DFT results

With DFT (r2SCAN), we obtain for Zr3Pt2N2 [R-3m] a bulk modulus of 188 GPa.
Calculations on a neutral Be vacancy in SrBe3O4 [P-62c] (Be-rich) with DFT (r2SCAN) yield a formation energy of 8.41 eV.
With DD-r2SCANH with spin-orbit coupling, we obtain for Cu4Al20TeS31 [R3m] a calculated band gap of 2.68 eV.
Calculations on Mn4Rh3Te4 [Pmm2] with DFT (r2SCAN) yield a density of 7.33 g/cm³, an energy above competing phases of 184 meV/atom, a cohesive energy of 3.80 eV/atom and a states at Fermi level of 0.60 per eV per atom.
Calculations on Al31Sn16BiTe16 [P2] with HSEsol yield a volume of 29.8 Å³ per atom.
With hybrid DFT (HSE06), we obtain for BaSr3Ti4O12 [P4/mmm] a formation energy of -3.26 eV per atom.
Calculations on La6NbO12 [R-3] with r2SCAN, with faces that a learned potential relaxed and DFT didn't yield a formation energy of a 5 nm particle, from slabs that a learned potential relaxed and DFT didn't of -3.379 eV per atom.
With TASK, we obtain for pyrite-type platinum diphosphide [Pa-3] a calculated excess of the least direct gap over the band gap in TASK of 0.41 eV.
Calculations on Na3LiMo6Se8 [P-1] with DFT (r2SCAN) yield a volume of 20.2 Å³ per atom.
Calculations on Li3Ca2PN4 [P2_1] with DD-RSH-CAM yield a calculated band gap of 4.57 eV.
Calculations on PaPdGa5 [P4/mmm] with DFT (r2SCAN) yield a bulk modulus of 109 GPa.
With DFT (r2SCAN), we obtain for WCoRu2 [Cmcm] a formation energy of 0.00 eV per atom.
With DFT (r2SCAN), we obtain for BaCu2GeSe2S2 [P3121] a volume of 23.3 Å³ per atom.
Calculations on Sr6Mg2Cd12GeAs14 [P-3] (element: Ge) with a learned potential, harmonic, on a structure that the potential relaxed and DFT didn't yield a lowest optical phonon at Γ (negative if imaginary) by a learned potential of -49 cm⁻¹, a highest phonon at Γ without the LO shift by a learned potential of 264 cm⁻¹, a lowest phonon among the waves that double the cell (negative if imaginary) by a learned potential of -62 cm⁻¹, a most imaginary phonon (negative, or 0 if there is none) by a learned potential of -62 cm⁻¹ and a top of the phonon spectrum by a learned potential of 268 cm⁻¹.
With DFT (r2SCAN), we obtain for NiRu15Si16 [Fm-3m] a bulk modulus of 271 GPa.
Calculations on Y3W2SbO12 [P2] with DFT (r2SCAN) yield a net magnetic moment of 0.00 μB per atom.